Simulation summary

Calculations on CO adsorbed on the (0001) face of β-Si3N4 carrying 6.0 × 10¹⁴ cm⁻² OH and 6.0 × 10¹⁴ cm⁻² NH (molecular adsorption, coverage 0.67 nm⁻²) with rev-vdW-DF2//r²SCAN+rVV10 (remark: not checked against measurements; the surface is metastable, as it has a lower form) yield a ΔE_ads (negative means binding) of -0.16 eV.